Simulation summary

According to r2SCAN, the coherent (10-11) twin boundary in beryllium (Be) (space group P6_3/mmc) (remark: not checked against measurements) has a fault energy per unit area of 460 mJ/m².

According to r2SCAN, the antiphase boundary on (111) in Cu3Pd (space group Pm-3m) (with a shift of 1/2[1-10]) (remark: this method missed its lab check) has a fault energy per unit area of 26.0 mJ/m².

According to HSE06 on r²SCAN geometries, the I2 stacking fault on (0001) in a random wurtzite Al0.833Y0.167N alloy (without segregation) (remark: the same calculation in r2SCAN missed its lab check; one plane may not have kept its fault) has a stacking fault energy of 347 mJ/m².

According to HSE06 on r²SCAN geometries, the growth-type intrinsic stacking fault (I1) on (0001) in gallium nitride (GaN) (space group P6_3mc) (n = 2×10²⁰ cm⁻³) (remark: not checked against measurements) has a fault energy per unit area of 32.3 mJ/m².

According to r2SCAN, the intrinsic (111) stacking fault in a random A1-type Al0.917Ga0.083 solid solution (segregation not included) (remark: this method missed its lab check) has a stacking fault energy of 149 mJ/m².

According to PBEsol on r²SCAN geometries, the coherent (111) twin boundary in boron arsenide (BAs) (space group F-43m) (rotation-type twin, biaxially compressed by 2% in the fault plane) (remark: not checked against measurements) has a fault energy per unit area of -23.7 mJ/m².

According to PBEsol on r²SCAN geometries, an intrinsic (111) stacking fault in compositionally disordered zinc-blende ZnSe0.75Te0.25 (segregation not included) (remark: the same calculation in r2SCAN missed its lab check) has a stacking fault energy of 19.4 mJ/m².

According to HSE06 on r²SCAN geometries, the coherent (111) twin boundary in zinc telluride (ZnTe) (space group F-43m) (rotational twin, n-type, carrier concentration 2×10^20 cm^-3) (remark: not checked against measurements; the cell has little or no gap) has a fault energy per unit area of 10.0 mJ/m².

According to LDA on r²SCAN geometries, the I2 stacking fault on (0001) in AlN (space group P63mc) (with 2×10²⁰ free holes per cm³) (remark: not checked against measurements) has a fault energy per unit area of 198 mJ/m².

At the r²SCAN with an RPA correction level, the (111) ISF in indium phosphide (InP) (space group F-43m) shows a fault energy per unit area of 18.3 mJ/m².

At the PBEsol on r²SCAN geometries level, the single Shockley stacking fault (3,1) on (0001) in SiC (space group P63mc) (4H polytype, Zhdanov numbers counted towards the Si face, with 10×10²⁰ free electrons per cm³) (remark: not checked against measurements) shows a fault energy per unit area of -33.4 mJ/m².

At the LDA on r²SCAN geometries level, the (111) ISF in gallium antimonide (GaSb) (space group F-43m) (biaxially stretched by 2% in the plane) (remark: not checked against measurements) shows a fault energy per unit area of 60.8 mJ/m².

At the r2SCAN level, the three-layer (111) twin lamella in germanium (Ge) (space group Fd-3m) (for the two interfaces together) (remark: not checked against measurements) shows a fault energy per unit area of 71.2 mJ/m² and an unrelaxed fault energy of 75.2 mJ/m².

According to HSE06 on r²SCAN geometries, the four-layer hexagonal inclusion on (111) in zinc sulphide (ZnS) (space group F-43m) (for the two interfaces together) (remark: not checked against measurements) has a fault energy per unit area of 11.8 mJ/m².

According to PBEsol on r²SCAN geometries, the shifted antiphase boundary on (110) in AlP (space group F-43m) (after sliding sideways from the ideal structure) (remark: not checked against measurements) has a fault energy per unit area of 646 mJ/m².

According to PBEsol on r²SCAN geometries, the (111) extrinsic stacking fault in gallium phosphide (GaP) (space group F-43m) (remark: not checked against measurements) has a fault energy per unit area of 33.8 mJ/m².